Simulation summary

LiCu2BiS4 [I-42m]
functional: DFT-PBEsol
electronic DOS in a window of about ±0.2 eV centered on the Fermi energy: 0.458 states/eV per atom